Within HSE06 hybrid DFT, an O vacancy with added 2 H near the interface of amorphous Al2O3 on amorphous InGa3Zn2O8 (4.9 Å into the amorphous InGa3Zn2O8 from interface 1) (remark: one site in one model; a lower structure may be missing; the passivant doesn't stay bonded at the defect; a nearby site is lower; a lower state of another sort isn't counted; includes a wider rearrangement of the stack; an unsure charge correction; not checked against measurements) is found to have an interstitial-H binding energy (positive if bound) relative to 2 separate H_i 5.5 Å into amorphous InGa3Zn2O8, Fermi energy at the a-InGa3Zn2O8 VBM of -0.36 eV and a binding energy, positive = bound, referenced to 2 separate H interstitial atoms 5.5 Å into the amorphous InGa3Zn2O8, at EF = E_mid(a-InGa3Zn2O8) of -0.36 eV.